First-principles data

- splitting of adsorbed Ir(chd) into adsorbed Ir plus adsorbed chd on iridium (211), chd: 1,3-cyclohexadiene: rev-vdW-DF2 (remark: the barrier may be too low, as DFT didn't follow the whole path; the barrier may be far too high, as the path may not begin at the reactant's lowest pose; the saddle is mainly another motion than the bond's breaking) d<sub>TS</sub>(Ir-C), breaking bond 2.93 angstrom, magnitude of the imaginary frequency at the transition state in the rigid-slab approximation 96 cm⁻¹, Bader charge on the adsorbate in the transition state (net) -0.12 e